Computed values

gas-phase oxidative addition Ir(EtCp)(CO) + Si2H6 → Ir(EtCp)(SiH3)2(CO) by PBE0-D3(BJ) on a saddle from the learned potential OrbMol-v2 (remark: not checked against measurements; DFT didn't confirm this saddle; strong spin-orbit coupling is left out) → triplet transition-state electronic energy versus separated reactants -27.3 kJ/mol
gas-phase oxidative addition NbHCp2 + Si2H6 → NbH(SiH3)2Cp2 by PBE0-D3(BJ) on a saddle from the learned potential OrbMol-v2 (remark: not checked against measurements; DFT didn't confirm this saddle) → triplet transition-state electronic energy versus separated reactants 73.9 kJ/mol
vapor-phase conversion of TiF₄ and TiCl₄ into TiClF₃ and TiCl₃F by exchange of ligands by ωB97M-V on a saddle from the learned potential OrbMol-v2 (remark: not checked against measurements; DFT didn't confirm this saddle) → transition-state energy without ZPE or thermal corrections vs. the free reactants (singlet route, step 2 of 2) -14.5 kJ/mol